Computed values

bixbyite-phase In2O3(111) after hydroxylation, with 3.4 OH/nm² in bridging positions, surface In atom (bonded to 5 O, and to N of the adsorbate; 1.2 Å below the adsorbate-free surface's top heavy atom) beside the adsorbed product of the step OH* + aniline → NHPh* + H2O, at a coverage of 0.56/nm²
functional: HSE06 ΔSCF on r2SCAN+rVV10 geometries
remark: its calibration, in a metal, may not carry over; the product may have lower forms
In 3d5/2 core ionization energy (relative to the vacuum level of the surface with no adsorbate, calibrated using one experimental peak): 448.38 eV

amorphous InGaZnO4 with 6.9 OH per nm², surface In atom (bonded to 5 O, and to O of the adsorbate; 1.2 Å below the adsorbate-free surface's top heavy atom) beside the adsorbed product of the step O-ZrCl3* + H2O → O-ZrCl2(OH)* + HCl (earlier: ZrCl4 binds at O-H and loses Cl as HCl), coverage 0.86 per nm²
functional: HSE06 ΔSCF on r2SCAN+rVV10 geometries
remark: its lab check passed, but had no case like this; one small patch, and a learned potential made the glass; the surface is metastable, as it has a lower form; its calibration, in a metal, may not carry over; the product may have lower forms
In 3d5/2 core ionization energy (relative to the vacuum level of the surface with no adsorbate, calibrated using one experimental peak): 449.26 eV

bare (110)-oriented molybdenum surface, In atom (in CH3In; bonded to C, and to 4 Mo of the surface) of reacted InMe3 (split into CH3In (on Mo) and 2 × CH3 (on Mo)), at a coverage of 0.89/nm²
functional: PBEsol ΔSCF on r2SCAN+rVV10 geometries
remark: its lab check passed, but had no case like this; its calibration, in a metal, may not carry over; other products may be lower
In 3d5/2 BE (vs. EF, one-point calibration to experiment): 443.52 eV

pristine AlN (10-10) facet, In atom (in CH3In; bonded to C, and to 2 N of the surface) of reacted InMe3 (split into CH3In (on N) and 2 × CH3 (on Al)), at a coverage of 1.08/nm²
functional: r2SCAN ΔSCF on r2SCAN+rVV10 geometries
remark: its lab check passed, but had no case like this; its calibration, in a metal, may not carry over; other products may be lower
In 3d5/2 core ionization energy (relative to the vacuum level of the surface with no adsorbate, calibrated using one experimental peak): 450.26 eV

InP(100)-(2×2), ending in P dimers with one H each, surface In atom (bonded to 4 P; 1.6 Å below the surface's top heavy atom; one of 8 alike)
functional: r2SCAN ΔSCF on r2SCAN+rVV10 geometries
remark: its lab check passed, but had no case like this; its calibration, in a metal, may not carry over
vacuum-referenced In 3d5/2 core-level binding energy calibrated against one experimental peak: 449.04 eV

bare (111)-oriented copper surface, In atom (bonded to 3 C, and to 3 Cu of the surface) of intact adsorbed InMe3, at a coverage of 1.14/nm²
functional: r2SCAN ΔSCF on r2SCAN+rVV10 geometries
remark: its lab check passed, but had no case like this; its calibration, in a metal, may not carry over; at best metastable, as a reacted form is lower
In 3d5/2 BE (vs. EF, one-point calibration to experiment): 443.03 eV